Nb2ZrTiSi4 (Pm) / DFT-r2SCAN / mean bond length at the Nb site for 7-fold coordination: 2.678 Å